Calculated properties

HSE06-D3(BJ)//r²SCAN+rVV10 predicts that the etch step (*Si)2(*SiF)GeF → the surface without it + GeF2(g) (GeF2 leaving, with its neighbour's F; Ge in place of the reacting Si atom) on Si(100)-(2×1) passivated with one F per dimer atom (two per dimer) (cell area 1.18 nm²) (remark: r2SCAN+rVV10 missed its lab check on barriers; a higher saddle may lie on the way; for the first to leave a perfect terrace; the saddle covers only part of the step; the saddle may be that of another motion) has an energy barrier of 4.34 eV, an E_a,rev (from an intermediate) of 0.42 eV and an overall activation energy with desorption included, taken as the largest climb from any state to a later one of 4.92 eV.
r²SCAN+rVV10 predicts that single In adatom on a free-standing h-BN monolayer containing a divacancy (adsorption configuration, supercell of 70 atoms excluding the adatom) has an energy of the highest occupied state referenced to the atom-side vacuum level of -4.80 eV and an ε_LUMO relative to E_vac on the atom's side of -3.48 eV.
r²SCAN-D4/SMD//B3LYP-D4 with no outer waters gives the aqueous conversion of [Cu(HO2)2(H2O)3] (square pyramidal, doublet, ligand bound by 2 O, protonated at O ×2) to [Cu(HO2)2(H2O)4] (octahedral, doublet, ligand bound by 2 O, protonated at O ×2) (balanced by liquid water; ligand, in any protonation state: peroxide) (remark: not checked against measurements) a standard Gibbs free energy change at 25 °C of 13.1 kJ mol⁻¹.
ωB97X-D3(BJ) predicts that gaseous IrCp(CO)(NMe3)⁺ (doublet, cation of: carbonyl(cyclopentadienyl)(trimethylamine)iridium) has a ZPE correction of 5.966 eV.
scalar-relativistic MP2 predicts that an isolated pair of neutral Ni and Pt atoms (lowest electronic state found, relative to the separate atoms) (remark: not checked against measurements; lacks spin-orbit coupling, which matters here; less sure, as one determinant describes the pair poorly) has an E_int at R = 1.8 Å of 0.682 eV and an E_int at R = 2 Å of -1.705 eV.
r2SCAN predicts that an Al–H defect pair (Al_Si–H_i) in quartz (silicon(IV) oxide) [No. 154] (charge 0, C1 symmetry, local vibrational mode: the only one, mainly a stretch of O-H) has a proportion of the vibrational mode's kinetic energy localised on the hydrogen of the defect of 0.94, a squared amplitude of the normalised mass-weighted eigenvector on one O atom at a distance of 0.98 Å from the defect H of 0.06 and an angle between the c axis and the displacement of the defect H atom of 82 degrees.
r2SCAN gives wurtzite-type AlN with yttrium on 8.33% of the cation sites, segregated to every second (0001) plane (Al44Y4N48 supercell, zero stress) a static dielectric constant perpendicular to c at fixed strain of 8.55 and a static relative permittivity ε_r along c at constant strain of 9.95.
LAK on r²SCAN geometries predicts that an O atom (bonded to 3 In; 1.95 Å from the defect) at interstitial H (charge +1; as a hydroxyl; nearest metals In at 2.7 Å, In at 2.7 Å, In at 2.8 Å, In at 3.0 Å and In at 3.1 Å) in amorphous indium gallium zinc oxide with an atomic ratio of In:Ga:Zn = 4:1:1 (remark: such values missed their lab check; a learned potential made the glass; the structure isn't a minimum in HSE06; includes a lasting rearrangement of the glass) has a ¹⁷O quadrupole coupling C_Q (eQV_zz/h) of 4.06 MHz.
HSE06 on r²SCAN geometries gives an O atom (bonded to 1 In, 1 Ga and 1 Zn; 2.87 Å from the defect) at an O vacancy holding one H (charge -1; as H on metal; the missing O was bonded to 1 Ga and 2 Zn; nearest metals Zn at 1.6 Å, Ga at 1.7 Å, Zn at 2.1 Å, Zn at 2.8 Å and Zn at 3.7 Å) in low-density amorphous InGaZnO4 (5.24 g/cm³) (remark: such values missed their lab check; a learned potential made the glass; it may ionize in a larger cell; metals trap two of the electrons, and in HSE06 such forms are almost never as stable as charge +1) a ¹⁷O quadrupole coupling C_Q (eQV_zz/h) of 5.14 MHz.
DLPNO-CCSD(T)/CBS//B3LYP-D4 plus ωB97M-V/SMD solvation predicts that the transformation of H3PO4 plus SiH3(NHSiH3) into SiH3(NH2) plus P(O)(OH)2(OSiH3) under aqueous conditions (1 M undissociated species in pure water, implicit solvent only) (remark: checked against only a few measurements) has a Gibbs free energy change for the reaction at 25 °C of -27.9 kJ mol⁻¹.
LDA predicts that boron-doped wurtzite Al0.67Sc0.33N (8.33% of cation sites) ((0001) film, equibiaxial strain 0%, one SQS realization, cell contents Al28Sc16B4N48) (remark: not checked against measurements) has an a-axis lattice constant of 3.229 angstrom and a unit-cell parameter c of 4.835 angstrom.
HSE06 on r²SCAN geometries gives bulk SiGe (F-43m) in which B substitutes for 6.25% of the Ge (N_B = 1.5×10²¹ cm⁻³) (ordered alloy, periodically repeated neutral dopants, lattice constants fixed at the undoped r2SCAN values, no SOC) (remark: not checked against measurements) a zone-folding-corrected Fermi velocity ratio v_F(doped)/v_F(undoped band) of 0.99, a fraction of spectral weight remaining in the unfolded band at the Fermi surface (FS) of 97 %, a fraction of the band's weight on boron at the Fermi surface of 2.6 % and a Fermi-surface band character from the original atom on the dopant site, before substitution of 3.7 %.